## Sr2MgUO6 (space group P21/c)
r²SCAN with spin–orbit coupling results
valence-band spin splitting Δv: 0.00 meV
VB spin-splitting coefficient α: 0.00 eV Å
spin-orbit-induced spin splitting in the conduction band: 0.00 meV
k-linear conduction-band spin-splitting coefficient: 0.00 eV Å

## F7 I1 Pb4 (space group No. 63)
r²SCAN with spin–orbit coupling results
valence-band spin splitting Δv: 0.00 meV
VB spin-splitting coefficient α: 0.00 eV Å
spin-orbit-induced spin splitting in the conduction band: 0.00 meV
k-linear conduction-band spin-splitting coefficient: 0.00 eV Å

## Cl4 Rb1 Sn1 Tl1 (space group No. 107)
r²SCAN with spin–orbit coupling results
valence-band spin splitting Δv: 0.00 meV
spin-orbit-induced spin splitting in the conduction band: 10 meV
k-linear conduction-band spin-splitting coefficient: 0.44 eV Å

## Ba3 In2 O9 Te1 (space group No. 71)
r²SCAN with spin–orbit coupling results
valence-band spin splitting Δv: 0.00 meV
VB spin-splitting coefficient α: 0.00 eV Å
spin-orbit-induced spin splitting in the conduction band: 0.00 meV
k-linear conduction-band spin-splitting coefficient: 0.00 eV Å

## O4 Sb1 Sn1 (space group No. 65)
r²SCAN with spin–orbit coupling results
valence-band spin splitting Δv: 0.00 meV
VB spin-splitting coefficient α: 0.00 eV Å
spin-orbit-induced spin splitting in the conduction band: 0.00 meV
k-linear conduction-band spin-splitting coefficient: 0.00 eV Å

## Br2 Na5 S4 Ta1 (space group No. 38)
r²SCAN with spin–orbit coupling results
valence-band spin splitting Δv: 0.00 meV
spin-orbit-induced spin splitting in the conduction band: 10 meV
k-linear conduction-band spin-splitting coefficient: 0.15 eV Å

## O9 Ra3 Sc4 (space group No. 166)
r²SCAN with spin–orbit coupling results
valence-band spin splitting Δv: 0.00 meV
VB spin-splitting coefficient α: 0.00 eV Å
spin-orbit-induced spin splitting in the conduction band: 0.00 meV
k-linear conduction-band spin-splitting coefficient: 0.00 eV Å

## BYF (space group No. 121)
r²SCAN with spin–orbit coupling results
valence-band spin splitting Δv: 5 meV
spin-orbit-induced spin splitting in the conduction band: 0.00 meV

## La2 N2 Se1 (space group No. 15)
r²SCAN with spin–orbit coupling results
valence-band spin splitting Δv: 0.00 meV
VB spin-splitting coefficient α: 0.00 eV Å
spin-orbit-induced spin splitting in the conduction band: 0.00 meV
k-linear conduction-band spin-splitting coefficient: 0.00 eV Å

## Ag2 Hg2 O12 Te3 (space group No. 14)
r²SCAN with spin–orbit coupling results
valence-band spin splitting Δv: 0.00 meV
VB spin-splitting coefficient α: 0.00 eV Å
spin-orbit-induced spin splitting in the conduction band: 0.00 meV
k-linear conduction-band spin-splitting coefficient: 0.00 eV Å

## Ac1 K1 S4 Ti1 (space group No. 11)
r²SCAN with spin–orbit coupling results
valence-band spin splitting Δv: 0.00 meV
VB spin-splitting coefficient α: 0.00 eV Å
spin-orbit-induced spin splitting in the conduction band: 0.00 meV
k-linear conduction-band spin-splitting coefficient: 0.00 eV Å

## Ag2InF5 (space group Cmcm)
r²SCAN with spin–orbit coupling results
valence-band spin splitting Δv: 0.00 meV
VB spin-splitting coefficient α: 0.00 eV Å
spin-orbit-induced spin splitting in the conduction band: 0.00 meV
k-linear conduction-band spin-splitting coefficient: 0.00 eV Å

## Ca1 Cu2 Ge1 S4 (space group No. 121)
r²SCAN with spin–orbit coupling results
valence-band spin splitting Δv: 10 meV
VB spin-splitting coefficient α: 0.17 eV Å
spin-orbit-induced spin splitting in the conduction band: 0.00 meV

## TeSe2 (space group C2)
r²SCAN with spin–orbit coupling results
valence-band spin splitting Δv: 200 meV
spin-orbit-induced spin splitting in the conduction band: 13 meV

## YInMo2O8 (space group P-3m1)
r²SCAN with spin–orbit coupling results
valence-band spin splitting Δv: 0.00 meV
VB spin-splitting coefficient α: 0.00 eV Å
spin-orbit-induced spin splitting in the conduction band: 0.00 meV
k-linear conduction-band spin-splitting coefficient: 0.00 eV Å

## Cs1 Na1 Pd1 Sb2 (space group No. 63)
r²SCAN with spin–orbit coupling results
valence-band spin splitting Δv: 0.00 meV
VB spin-splitting coefficient α: 0.00 eV Å
spin-orbit-induced spin splitting in the conduction band: 0.00 meV
k-linear conduction-band spin-splitting coefficient: 0.00 eV Å

## Ba1 Na2 O1 Te1 (space group No. 123)
r²SCAN with spin–orbit coupling results
valence-band spin splitting Δv: 0.00 meV
VB spin-splitting coefficient α: 0.00 eV Å
spin-orbit-induced spin splitting in the conduction band: 0.00 meV
k-linear conduction-band spin-splitting coefficient: 0.00 eV Å

## Cs1 I4 (space group No. 14)
r²SCAN with spin–orbit coupling results
valence-band spin splitting Δv: 0.00 meV
VB spin-splitting coefficient α: 0.00 eV Å
spin-orbit-induced spin splitting in the conduction band: 0.00 meV
k-linear conduction-band spin-splitting coefficient: 0.00 eV Å

## Cd8 Se1 Te7 (space group No. 216)
r²SCAN with spin–orbit coupling results
valence-band spin splitting Δv: 0.00 meV
spin-orbit-induced spin splitting in the conduction band: 0.00 meV

## Au1 Sr1 Te3 Y1 (space group No. 62)
r²SCAN with spin–orbit coupling results
valence-band spin splitting Δv: 0.00 meV
VB spin-splitting coefficient α: 0.00 eV Å
spin-orbit-induced spin splitting in the conduction band: 0.00 meV
k-linear conduction-band spin-splitting coefficient: 0.00 eV Å

## Bi1 O6 Pb1 Sb1 (space group No. 163)
r²SCAN with spin–orbit coupling results
valence-band spin splitting Δv: 0.00 meV
VB spin-splitting coefficient α: 0.00 eV Å
spin-orbit-induced spin splitting in the conduction band: 0.00 meV
k-linear conduction-band spin-splitting coefficient: 0.00 eV Å

## 3R-copper indium oxide
r²SCAN with spin–orbit coupling results
valence-band spin splitting Δv: 0.00 meV
VB spin-splitting coefficient α: 0.00 eV Å
spin-orbit-induced spin splitting in the conduction band: 0.00 meV
k-linear conduction-band spin-splitting coefficient: 0.00 eV Å

## Br1 F2 Hg1 Rb1 (space group No. 11)
r²SCAN with spin–orbit coupling results
valence-band spin splitting Δv: 0.00 meV
VB spin-splitting coefficient α: 0.00 eV Å
spin-orbit-induced spin splitting in the conduction band: 0.00 meV
k-linear conduction-band spin-splitting coefficient: 0.00 eV Å

## Ba2AlTeO6 (space group R-3m)
r²SCAN with spin–orbit coupling results
valence-band spin splitting Δv: 0.00 meV
VB spin-splitting coefficient α: 0.00 eV Å
spin-orbit-induced spin splitting in the conduction band: 0.00 meV
k-linear conduction-band spin-splitting coefficient: 0.00 eV Å